Simulation summary

Q: What does DD-RSH-CAM give for a Li-on-Sb substitution in orthorhombic Sb<sub>2</sub>Se<sub>3</sub> (4c site, 6-fold coordinated by selenium, average site–Se distance 2.95 Å)?
A: The minimum Li–Se interatomic distance in charge state 0 is 2.59 Å, the Li displacement from the ideal lattice site, charge state 0 is 0.44 Å, the minimum Li–Se interatomic distance in charge state -2 is 2.60 Å and the Li displacement from the ideal lattice site, charge state -2 is 0.55 Å.

Q: What does r2SCAN give for F on O's site in Si2N2O (space group Cmc21) (net spin 0 μB at charge +1 and 1 μB at charge 0) (remark: one charge is never the lowest (negative U); such energies were too low in their lab check)?
A: The E<sub>abs</sub> for electron photoemission to the conduction band from q = 0 (vertical) is 4.38 eV and the vertical optical emission energy, defect to valence band, charge 0 before capture is 1.25 eV.

Q: What does B3LYP-D4/C-PCM give for the first transition state in the aqueous cleavage of the In-O bond of In(OH)2(H2O)-OIn(OH)2(H2O) (a cluster model of In2O3) by two HF (3 further explicit waters, etchant at 1 mol/L, its parts already together, a path on which the metal first binds the new group; at this point: In-F forms)?
A: The In–O distance to the leaving group is 2.154 Å, the modulus of the imaginary frequency ω<sub>i</sub> is 95 cm^-1, the indium–fluorine separation along the forming bond is 2.797 Å and the angle between the forming bond and the leaving-group bond is 95 deg.

Q: What does BEEF-vdW on rescaled rev-vdW-DF2 geometries give for outward hopping of atomic O at the Ru(0001) facet (least tightly bound of 6 adsorbed O per cell (10.5 per nm²), returning to its most stable surface site from its most stable site up to 2.15 Å below, with the others kept on the surface) (remark: not checked against measurements)?
A: The overall energy barrier without zero-point correction is 1.19 eV.